At the PBEsol on HSE06 geometries level, a Cl_C-V_Si pair in 4H-SiC (4H polytype, charge +2, spin 3/2, on the hexagonal site of Si and the quasi-cubic site of C, about Cs symmetry, nucleus: C with 4 Si at 1.88 to 1.89 Å, 2.91 Å from the atom with the most spin, mean of 4 alike) (remark: a state with opposed spins is lower; the ground state is unsure) shows an isotropic ¹³C hyperfine coupling a of 5.26 MHz, an axial ¹³C hyperfine coupling b (A∥ = a + 2b) of 1.88 MHz and a net spin on the atom (in its Voronoi cell) of 0.052 electrons.